Pb2SbTaO6 in P4/mmm, no. 123 | MACE-MPA-0 (machine-learned potential) (remark: without LO-TO splitting) | ω_max(Γ): 672 1/cm
Zr2CN in R-3m, no. 166, +1% biaxial strain in (0001), no Poisson relaxation | LAK | electronic density of states near the Fermi level (within about 0.2 eV): 0.236 states/eV per atom | mean magnitude of the group velocity on the Fermi surface: 8.650 10⁵ m/s
RuCo2NiSi8 in Cm | PBEsol | minimum first-shell coordination distance d_min of Ru: 2.398 angstrom | longest Ru bond length in the first coordination shell: 2.432 angstrom
AlY3O6 in R3, no. 146, uniaxially strained by -3.6% along [11-20], zero transverse strain | PBEsol | mean NN distance: 1.998 angstrom | minimum first-shell coordination distance d_min of Y: 2.127 angstrom | longest Y bond length in the first coordination shell: 2.381 angstrom
Y2CdSe4 in P3m1, P3m1 order with 25% unlike pairs | MACE-MPA-0+D3(BJ) (machine-learned potential) | enthalpy of formation: -1.14 eV/atom
ordered CdS0.5Se0.5 in Cm, no. 8 | r2SCAN | harmonic average of the effective mass of holes over crystal directions: 0.366 mₑ
PdSbI in Pca21, -4.5% biaxial strain in the (001) plane | PBE+D3(BJ) | unit-cell parameter a: 6.340 angstrom | lattice constant b: 6.529 angstrom | unit-cell edge length c: 7.134 angstrom | mass per unit volume: 7.987 g/cm³ | mean NN distance: 2.657 angstrom | minimum first-shell coordination distance d_min of I: 2.723 angstrom
B2 CoAl in Pm-3m | PBE | V/N: 11.6 Å³ per atom
Ga4In3As7 in R3m, no. 160 | PBEsol | enthalpy of formation: -0.23 eV/atom
hexagonal close-packed Cd, -1% (0001) biaxial strain | PBE | frequency of the lowest Γ-point optical mode (negative values denote imaginary frequencies): 29.69 1/cm
Cu3AgO2 in R-3m, no. 166 | SevenNet-0 (machine-learned potential) | enthalpy of formation: -0.38 eV/atom
Si4CSn3 in Pm, no. 6, under uniaxial strain of +2% in the [010] direction | LDA | electronic density of states near the Fermi level (within about 0.2 eV): 0.137 states/eV per atom | strain energy: 2.138 meV atom⁻¹ | uniaxial stress σ (positive in tension): 1.582 GPa
MoSeTe in P-6m2, no. 187 | rev-vdW-DF2 | K_0: 45 GPa
CuF in P63mc | r2SCAN0 | computed lowest direct bandgap: 3.233 eV
LiNaI6O16 in P-4, no. 81, P = 5 GPa | HSE06+D3(BJ) | computed lowest direct bandgap: 3.991 eV
Ti4GaC2Bi in P-6m2, no. 187, under uniaxial strain of -0.75% in the [0001] direction | RPBE | electronic density of states near the Fermi level (within about 0.2 eV): 0.487 states/eV per atom | strain energy: 0.735 meV atom⁻¹ | uniaxial stress σ (positive in tension): -1.361 GPa
antiperovskite InLa3C | PET-OMat-S (machine-learned potential) | isotropic aggregate V_P: 3.994 km s⁻¹ | transverse acoustic velocity v_T in polycrystalline form: 2.368 km s⁻¹ | Θ_D (elastic): 254.8 K
NaBaFeO3 in Cmce | r2SCAN | largest local magnetic moment (spin contribution): 3.850 Bohr magnetons
Pb2RbCl5 in I4/mcm, no. 140, P = 3 GPa | GLLB-SC | harmonic average of the effective mass of holes over crystal directions: 1.520 mₑ
AlGa3P2Sb2 in Pmm2, no. 25 | HSE06@PBE (remark: doubtful: the step to a band edge, which was taken from another method's bands, may not hold here) | computed band-gap energy: 0.85 eV
PtSnNb2Se8 in P3m1, on the lattice of PtSnV2Se8 | rev-vdW-DF2 | mean NN distance: 2.616 angstrom | average Nb-site bond length (6 nearest neighbors): 2.637 angstrom
ordered Ge2.5Si0.5N4 in I-4, no. 82, +1.2% (001) biaxial strain | PBEsol | strain component in the direction normal to (001): -1.339 %
Ta2VMoP4 in Pm, -1% uniaxial strain along [010] | PBE | V/N: 15.1 Å³ per atom
ZnSrBaO3 in Imm2, no. 44 | PBEsol | computed band-gap energy: 0.96 eV
ZrGeSiO6 in P2 | SCAN (remark: doubtful) | harmonic average of the effective mass of holes over crystal directions: 2.628 mₑ
Ag2As2SnS6 in P-3 | HSE06 | computed lowest direct bandgap: 1.263 eV
Co2CuO2S2 in Imma, no. 74, under uniaxial strain of -0.5% in the [001] direction | vdW-DF-cx | computed band-gap energy: 0.00 eV
AlBiO3 in P63/mmc, no. 194, lattice fixed to that of InAlO3 | HSE06@PBE | computed lowest direct bandgap: 2.892 eV
Ga2Co3Fe3C in P4mm, no. 99, -1% (001) biaxial strain | PBE | net magnetic moment μ: 0.80 μB/atom
Pt2Co2Fe in I4/mmm, no. 139 | WC (remark: doubtful: it includes the strain energy of another functional's geometry) | enthalpy of formation: -0.03 eV/atom
rhodochrosite (MnCO3) in R-3c, no. 167, +2% biaxial strain in (10-10), no Poisson relaxation | r2SCAN (remark: doubtful) | strain energy: 5.252 meV atom⁻¹
YNaSeTe in R3m, no. 160 | PET-MAD-S 1.6 (machine-learned potential) | polycrystalline shear modulus in the Voigt-Reuss-Hill approximation: 22.65 GPa | E_VRH: 55.60 GPa | C11: 75.41 GPa | C12: 18.84 GPa | C13: 18.28 GPa | C33: 49.82 GPa